| Compound | Space group | Case | Method | Remark | Result |
|---|---|---|---|---|---|
| ordered CdTe0.75Se0.25 | P-43m, cubic | (001) in-plane biaxial strain of +1.6% | DFT-r2SCAN | - | m_h* (harmonic average over directions) 0.205 m₀; strain energy 1.873 meV atom⁻¹; average in-plane stress (σ_xx + σ_yy)/2 (tensile > 0) 0.615 GPa |
| FePSe | P21/c | -1.5% uniaxial strain along [001] | DFT-PBEsol | doubtful: the gap is so narrow that the bands may be inverted | m_h* (harmonic average over directions) 0.950 m₀ |
| SrLa2SnO6 | R3 | - | DFT-PBEsol | doubtful | m_h* (harmonic average over directions) 1.684 m₀ |
| Ba2GeTe3 | P-3m1, trigonal | - | DFT-r2SCAN | doubtful | m_h* (harmonic average over directions) 1.776 m₀ |